With rev-vdW-DF2, we obtain for CH3 adsorbed on Rh(111) precovered with 1.3 hfac per nm² (1.57 nm² cell, hfac: hexafluoroacetylacetonate) a shortest C–Rh bond length between adsorbate and surface of 2.25 Å and a C-H bond length of the adsorbed species of 1.12 Å.